Simulation summary

Ge(100)-(2×1), with one OH and one H on each dimer, and every OH on the same side of the row; r2SCAN+rVV10 (remark: a thin slab's edges, which may be those of its other face); conduction band minimum relative to the vacuum level -3.74 eV